Computed values

Formula; Symmetry; System; Method; Remark; Result
gas-phase reaction Si(OH)(OtBu)3 → Si(OH)2(OtBu)2 + Me2C=CH2; -; -; PBE0-D3(BJ); not checked against measurements; "heat of reaction at 298 K (ΔH, negative if exothermic) 68.1 kJ mol⁻¹; molar reaction entropy Δ_rS_m at 298 K and 1 bar 190 J/(mol K)"
La,Sc-codoped t-HfO2 (P42/nmc) with 6.25% La and 6.25% Sc on the cation sublattice and 3.12% of O sites vacant for charge compensation; -; fully relaxed, single Hf28La2Sc2O62 SQS; hybrid DFT (HSE06); "not checked against measurements; the tetragonal cell is distorted, and is tetragonal only on average"; ⟨ε_∞⟩ 4.39
amorphous InGaZnO_x (In/Ga/Zn molar ratio 3/1/1); -; 14 Ga atoms, defect-free, melt-quenched sample 2; LAK on r2SCAN geometries; "such values missed their lab check; a learned potential made the glass"; "all-site mean magnitude of C_Q (eQV_zz/h) for ⁷¹Ga 15.8 MHz; ⁷¹Ga QCC C_Q (mean magnitude over the 7 atoms with oxygen coordination number 4) 19.2 MHz; ⁷¹Ga QCC C_Q (mean magnitude over the 7 atoms with oxygen coordination number 5) 12.4 MHz"
β-Si3N4(0001) surface with OH and NH densities of 6.0 and 6.0 nm⁻², respectively; -; dicarbonyl(methylcyclopentadienyl)(nitrosyl)molybdenum adsorbed, 1.50 nm² supercell; transition-state theory on ωB97M-V//r2SCAN+rVV10; "not checked against measurements; the slab has a lower form"; "E_a(molecular desorption, 250 °C) in the Arrhenius rate law 0.77 eV; 150 °C rate constant for desorption as the intact molecule, as log10(k/s⁻¹) 8.6; 250 °C rate constant for desorption as the intact molecule, as log10(k/s⁻¹) 10.4; 350 °C rate constant for desorption as the intact molecule, as log10(k/s⁻¹) 11.6; 450 °C rate constant for desorption as the intact molecule, as log10(k/s⁻¹) 12.4"
bare (-111) surface of monoclinic ZrO2; -; "surface Zr atom (bonded to 6 O, and to O of the adsorbate; 1.0 Å below the adsorbate-free surface's top heavy atom; one of 2 alike) beside intact adsorbed hexafluoroacetylacetone (enol), areal coverage of 0.75 per square nanometer"; r2SCAN+rVV10; at best metastable, as a reacted form is lower; "minimum Zr–O bond length 2.09 Å; maximum bond distance r_max(Zr–O) 2.32 Å; zirconium–oxygen bond distance to the adsorbate 2.13 Å"
amorphous In-Zn oxide (In:Zn = 1:1); -; "O atom (bonded to 3 In and 1 Zn; 3.50 Å from the defect) at interstitial H (charge -1; as a hydroxyl; nearest metals Zn at 2.5 Å, In at 2.6 Å, In at 2.7 Å, Zn at 2.8 Å and In at 2.8 Å)"; LAK on r2SCAN geometries; "such values missed their lab check; a learned potential made the glass; it may ionize in a larger cell; metals trap two of the electrons, and in HSE06 such forms are almost never as stable as charge +1; includes a lasting rearrangement of the glass"; ¹⁷O quadrupolar coupling constant C_Q -3.01 MHz
Ti(C2H4)(CH3)Cl2* decomposition to Ti(CH3)Cl2* + C2H4* on an Al-terminated γ-TiAl(110) slab; -; -; harmonic transition-state theory on optB88-vdW//rev-vdW-DF2; the same calculation in rev-vdW-DF2 missed its lab check on barriers; "log10(k_1/s⁻¹), forward step, T = 200 °C 6.9; log10(k_1/s⁻¹), forward step, T = 300 °C 8.0; log10(k_1/s⁻¹), forward step, T = 400 °C 8.8; log10(k_rev/s⁻¹) at 300 °C, per site at unit coverages 12.7"
non-crystalline Al2O3 with 7.2 surface OH groups per square nanometer; -; "reaction C3H9Si* + H2 → C3H10Si + H* at a full inhibitor layer of hexamethyldisilazane (bound by SiMe3(NHSiMe3) + H* → SiC3H9* + SiC3H11N; 2.7 per nm²), 1.11 nm² supercell"; r2SCAN+rVV10; "this method missed its lab check on layers' densities and losses; one patch of a glass that a learned potential made; the slab has a lower form"; "reaction barrier from the adsorbed state 2.19 eV; energy of the transition state with respect to the separated reactants 2.14 eV; reaction energy with the products still adsorbed, referenced to the separated reactants 1.06 eV; ΔE_r for non-interacting reactants going to non-interacting products 1.42 eV; product desorption energy 0.36 eV"
Σ9 (111)/(-1-15)[1-10] asymmetric tilt grain boundary in diamond-cubic Si; -; -; hybrid DFT (HSE06); not checked against measurements; work of separation into two free surfaces 2.59 J m⁻²
reaction TiCpCl* → TiCl* + (Cp)* on Si-terminated TiSi(210) (axes b < c < a); -; -; r2SCAN+rVV10//rev-vdW-DF2; this method puts whole depositions too far uphill; ΔE of reaction with adsorbates at infinite separation 1.45 eV
SrMgPt; Pnma, no. 62; at the r2SCAN equilibrium geometry, lattice constants ordered b < a < c; DFT (PBEsol); -; "(ρ₀λ)_a, constant mean free path 25.6 ×10⁻¹⁶ Ω m²; ρλ along the b axis at constant λ 19.1 ×10⁻¹⁶ Ω m²; c-axis ρ₀λ figure of merit in the constant-mean-free-path approximation 26.0 ×10⁻¹⁶ Ω m²; ρ·λ (constant-MFP model, with ρ taken as 3/Tr σ) 23.1 ×10⁻¹⁶ Ω m²"
polar orthorhombic (Pca21) ZrO2 with N on 1.56% of the anion sites and F on 1.56% of the anion sites; -; supercell of Zr32O62NF, σ_ij = 0 for all components; hybrid DFT (HSE06); not checked against measurements; "unit-cell parameter a 5.269 Å; b-axis length 5.061 Å; lattice constant c 5.091 Å"
gas-phase reaction La(tBu)3 → La(tBu)2 + tBu; -; -; a collision-limit estimate on CCSD(T)//PBE0-D3(BJ); "not checked against measurements; the program warned about an electronic state"; "log10 of the upper-bound first-order rate constant (s⁻¹) in the high-pressure limit at 200 °C -5.5; log10 of the upper-bound first-order rate constant (s⁻¹) in the high-pressure limit at 300 °C -1.0; log10 of the upper-bound first-order rate constant (s⁻¹) in the high-pressure limit at 400 °C 2.1"
monoclinic HfO2; -; Pd at the Hf position, spin state with total moment 1 μB for defect charge -1 and 0 μB for defect charge -2, metastable form of the defect at charge -1; DFT (r2SCAN); "a lower electronic state was found; the carrier changes its orbital on the way; from an extrapolated curve; such barriers missed their lab check, and real ones can be far lower"; classical barrier for electron capture at charge state -1 (configuration-coordinate diagram) 0.34 eV
In-substituted wurtzite Al0.75Sc0.25N (2.08% cation-site substitution); -; fully relaxed, single Al35Sc12InN48 SQS; DFT-LDA; the same calculation in r2SCAN+rVV10 missed its lab check; k_t² 17.8 %
TiN; Fm-3m, no. 225; I at a vacancy trap on the N sublattice, 6 Ti and 12 N around I, counting N vacancy formation relative to pure N, I supplied by HI with loss of H2; RPBE on rescaled r2SCAN geometries; "not checked against measurements; the small cell strains the trapped impurity, raising its energy"; "energy of solution ΔE_sol (ZPE not included) 10.46 eV; solution energy including r2SCAN zero-point energy 10.50 eV"
polar orthorhombic (Pca21) Hf0.5Zr0.5O2 with Ti on 6.25% of the cation sites; -; (001) film at -2% biaxial strain, one quasi-random Hf15Zr15Ti2O64 cell, uniform polarization reversal with oxygen crossing the cation planes, through Pbcm; DFT (r2SCAN); not checked against measurements; "ferroelectric switching energy barrier 129.7 meV per formula unit; relative energy of the reversed state (initial state = 0, dopants not redistributed) 0.5 meV per formula unit; spontaneous polarisation along c, taken as half the switched charge 66.7 μC/cm²"
gas-phase reaction MoO2Br2 + SiH(OSiH3)3 → MoH(O)(OSi(OSiH3)3)Br2; -; "second reactant: a molecular model of a hydride; surface modeled: silica"; ωB97X-D3(BJ); -; "activation entropy ΔS‡ at 298 K and 1 bar for the singlet pathway from isolated reactants -204.3 J/(mol K); vibrational zero-point component of Δ‡H on the singlet PES referenced to the separated reactants 3.5 kJ mol⁻¹"
H interstitial in amorphous In-Ga-Zn-O (In:Ga:Zn = 2:1:3); -; mean across sites; HISS + transition-state theory with r2SCAN prefactors; "a learned potential made the glass; not checked against measurements; in r2SCAN it would probably ionise first at some sites"; "order of magnitude (log10) of the per-second rate of the lowest-barrier H hop among the metals at 100 °C, charge state -1 1.9; order of magnitude (log10) of the per-second rate of the lowest-barrier H hop among the metals at 250 °C, charge state -1 5.1; order of magnitude (log10) of the per-second rate of the lowest-barrier H hop among the metals at 400 °C, charge state -1 7.0"
one Al atom on free-standing monolayer h-BN with a single N vacancy; -; -; RPBE on r2SCAN+rVV10 geometries; the same calculation in r2SCAN+rVV10 missed its lab check; "binding energy at the global-minimum site with respect to the free atom, positive if bound 1.92 eV; saddle-point energy for permeation relative to the free atom 0.76 eV; lowest-energy-site energy with respect to an adatom on the pristine monolayer -1.96 eV; transition-state energy for passing through the sheet, relative to an adatom on the pristine sheet 0.72 eV"
the (331) twin boundary in C54 TiSi2; -; with a the shortest axis and c the longest; RPBE; not checked against measurements; specific grain boundary energy 0.897 J m⁻²
interstitial O in amorphous In-Ga-O with an In/Ga atomic ratio of 3/1; -; where at net charge 0 the defect is a peroxide dumbbell, its two O ends bound to In at 2.13/2.32/2.38 Å and 2.14/2.15 Å respectively; HISS; "a learned potential made the glass; not checked against measurements, and a related check on crystals missed; a single hole may be bound too weakly; one site in one model; includes a lasting rearrangement of the glass"; effective U of the defect -0.50 eV
wurtzite-type AlN with Y substituting 25% of the cations in c-axis-oriented columns; -; unstressed, Al36Y12N48 simulation cell, collective (uniform) polarization switching through a layered hexagonal intermediate structure; r2SCAN+rVV10; not checked against measurements; "ferroelectric switching energy barrier 310.0 meV per formula unit; relative energy of the reversed state (initial state = 0, dopants not redistributed) 0.0 meV per formula unit"
low-density amorphous InGaZnO4 (5.53 g/cm³); -; "O atom (bonded to 2 In and 1 Ga; 2.75 Å from the defect) at interstitial H (charge +1; as a hydroxyl; nearest metals Zn at 2.4 Å, In at 2.6 Å, In at 2.7 Å, Ga at 2.9 Å and In at 3.4 Å)"; DFT (r2SCAN); "not checked against measurements; a learned potential made the glass; includes a lasting rearrangement of the glass; without the cell's charged background, about 0.2 eV higher per unit of positive charge; with the core hole its sign may differ"; "initial-state O 1s core-level binding energy shift relative to the O average in the defect-free film 0.28 eV; initial-state oxygen 1s core-electron binding energy minus that of the same atom without the defect 0.01 eV"